{"compound": "MoBaO₃", "space_group": "#194", "method": "r2SCAN meta-GGA", "ρ [g/cc]": 6.72, "formation energy with respect to competing phases [meV atom⁻¹]": 36, "experimental value": "MoBaO3 (cubic perovskite, Pm-3m): density = 7.08 g/cm³ (theoretical density)"}
{"compound": "InLiPo₂", "space_group": "#122", "method": "r2SCAN+rVV10", "volume per atom [Å3/atom]": 35.5}
{"compound": "Fe₇Ge", "space_group": "#12", "system": "(0 1 1) surface plane", "method": "r2SCAN+rVV10", "surface energy γ [J/m²]": 2.56}
{"compound": "Pd₃CoMoP₅", "space_group": "#1", "method": "r2SCAN+rVV10", "ρ [g/cc]": 6.98, "formation energy with respect to competing phases [meV atom⁻¹]": 158, "cohesive energy of the solid [eV atom⁻¹]": 4.61, "DOS at the Fermi level [per eV per atom]": 0.32}